Computed values

Q: What does r2SCAN give for La2MnO6Pt (R-3)?
A: The density is 8.16 g/cm³ and the cohesive energy is 5.92 eV/atom.

In experiments on Ga2Mn2S5 (P-3m1), the density is 3.73 g/cm³ (trigonal).
Q: What does r2SCAN give for Ga2Mn2S5 (P-3m1)?
A: The density is 3.72 g/cm³, the energy above competing phases is 25 meV/atom and the cohesive energy is 3.93 eV/atom.

Q: What does vdW-DF3-opt2 give for GeIrRb (P4/nmm)?
A: The density is 7.62 g/cm³, the energy above competing phases is -76 meV/atom and the states at Fermi level is 0.17 per eV per atom.

Task: estimate the r2SCAN result for BrLaN2Th (P3m1).
Answer: density 7.21 g/cm³, energy above competing phases -57 meV/atom and cohesive energy 6.20 eV/atom

Task: estimate the r2SCAN result for Bi2LiNaZn2 (P-3m1).
Answer: density 6.60 g/cm³, energy above competing phases 20 meV/atom and states at Fermi level 0.05 per eV per atom

Q: What does r2SCAN give for Ge2O7Pb2Tl2 (P-3m1)?
A: The density is 7.57 g/cm³, the energy above competing phases is 17 meV/atom and the cohesive energy is 4.31 eV/atom.

Task: estimate the r²SCAN+rVV10 result for Br3KSr (R-3).
Answer: density 3.19 g/cm³, energy above competing phases 47 meV/atom and cohesive energy 3.68 eV/atom

Task: estimate the PBEsol result for CdSn3P8 (R-3).
Answer: density 4.79 g/cm³ and states at Fermi level 0.33 per eV per atom

Task: estimate the vdW-DF3-opt2 result for CdO3P (P-31m).
Answer: density 4.52 g/cm³ and energy above competing phases 260 meV/atom

Q: What does r²SCAN+D4 give for Cl6GaNb (R-3)?
A: The density is 2.86 g/cm³ and the energy above competing phases is 130 meV/atom.

Q: What does r²SCAN+rVV10 give for S3SeSn2 (R-3m)?
A: The density is 4.71 g/cm³, the energy above competing phases is 8 meV/atom and the cohesive energy is 3.64 eV/atom.

Q: What does r2SCAN give for Sr(HF2)2 (P4/mmm)?
A: The density is 3.10 g/cm³, the energy above competing phases is 22 meV/atom and the cohesive energy is 4.21 eV/atom.